Simulation summary

Formula, Space group, Functional, Remark, Bulk elastic modulus [GPa]
Ba4Ca3MgGe4, "Pm, #6", PET-OMAD-S (machine-learned potential), -, 31
Ag6TeO6, "R-3, #148", MACE-MPA-0 (machine-learned potential), -, 51
BaSrPtO3, "C2/m, #12", GGA-PBEsol, -, 107
AlGa3Ge4Se4, "Pm, #6", r2SCAN+D3(BJ), -, 37
Co3IrAlGa3, Pmmm, r²SCAN, "doubtful: the cells may be in different spin or electronic states, so their differences needn't come from the stated change", 213
MgSnGe2O6, "R3, #146", vdW-DF2, -, 51
La2RuNi3Si4, "P-4m2, #115", HSE, -, 134
Zr3NbPd2, P4/mmm, PET-OMat-S (machine-learned potential), -, 125
Mg7HgS2Te6, "Pm, #6", PET-OMat-S (machine-learned potential), -, 37
Sc4P3Te, P63/mmc, PET-OMat-S (machine-learned potential), -, 86
Mg6SeS2Te3, "P31m, #157", GGA-PBEsol, -, 43
Hf4Cu4Sn2Si2AsP3, "Fmm2, #42", SevenNet-0 (machine-learned potential), -, 139
Ti3Ta3GeSi2, "P-62m, #189", r²SCAN, -, 186
W3Mo3Al2, "Pmm2, #25", PET-OMAD-S (machine-learned potential), -, 239
Zr2Ti3Al3, "F222, #22", MACE-MPA-0 (machine-learned potential), -, 112
Sc5BiSb3Te, "Cm, #8", MACE-MPA-0 (machine-learned potential), -, 63
orthorhombic InS, "Pnnm, #58", GGA-PBEsol, -, 33
Y5IrZn4, "P4/mmm, #123", SevenNet-l3i5 (machine-learned potential), -, 69
Ti4CoPd, P4/mmm, MACE-MPA-0 (machine-learned potential), doubtful: it relaxed to a cell whose proportions differ from the given one's by over 8%, 158
Sr2Mg6Sn3, "P-62m, #189", GGA-PBEsol, -, 37
HgPbO3, "R-3, #148", GGA-PBEsol, -, 105
NaLiAg4Cl6, Cmmm, GGA-PBEsol, -, 48
Sc4SbTeSeS, "P2/m, #10", HSE, -, 82
Na2LiMoO3F3, "R3, #146", GGA-PBEsol, -, 51
YAuSi, "Cmc2_1, #36", r²SCAN, -, 102
Nb3MoRu, "Cmcm, #63", PET-OMat-S (machine-learned potential), -, 215
δ-PtBi2, -, SevenNet-l3i5 (machine-learned potential), -, 81
half-Heusler MnPtSn, -, SevenNet-l3i5 (machine-learned potential), -, 105
Ga3AlP2Sb2, "R3m, #160", GGA-PBEsol, -, 63
TaNbC2, "I4_1/amd, #141", GGA-PBEsol, -, 333
SrMnSi, "P4/nmm, #129", GGA-PBEsol, -, 35
ZrTa3Al2C2, P3m1, GGA-PBEsol, -, 186